crystal  symmetry  system  functional  remark  result
ordered Mg0.5Zn0.5O  R3m, no. 160  (0001) in-plane biaxial strain of +1.5%  WC  without LO-TO splitting  highest zone-center phonon frequency 537 cm⁻¹
Hf3NbO8  Amm2, no. 38  -  DFT (PBEsol)  doubtful  density of states within about 0.4 eV of the Fermi level 0.301 states/eV per atom
CuAu-ordered Ga0.5Al0.5As  P-4m2, no. 115  -  CHGNet 0.3.0 (machine-learned potential)  -  elastic constant C44 16.06 GPa; Poisson's ratio (Hill average) 0.406; Vickers hardness (empirical estimate) 1.565 GPa; longitudinal speed of sound in a polycrystal 3.902 km/s; transverse speed of sound in a polycrystal 1.549 km/s; elastic Debye temperature 181.9 K
Ba2CuTeSe6  I4/m, no. 87  -  DFT (PBEsol)  -  lattice constant a 6.690 Å; lattice constant c 12.38 Å; density 5.633 g/cm³; mean distance to the nearest neighbour 2.695 Å
CaZn2O3  P3m1, no. 156  -  DFT-LDA  -  hole mass (harmonic mean over directions) 1.065 m_e
Cs2CuScCl6  P-3m1, no. 164  -  DFT (PBEsol)  -  volume 26.8 Å³ per atom
BaCaNb2O6  P4/mmm  -  r²SCAN+D3(BJ)-ATM  -  density of states within about 0.2 eV of the Fermi level 0.240 states/eV per atom
ordered In0.5Al0.5P  R3m, no. 160  [11-20] axis strained uniaxially by +1.2%  r²SCAN+rVV10  -  mean electron effective mass 0.37 electron masses